First-principles data

- Si2H6 adsorbed on bare GaAs(110), coverage 0.74 per nm², intact: r²SCAN+rVV10 shortest bond length between an H atom of the adsorbate and an Ga atom of the surface 2.13 Å, maximum adsorption-induced Si–H bond length change 0.022 Å, maximum change in Si–Si bond length upon adsorption 0.013 Å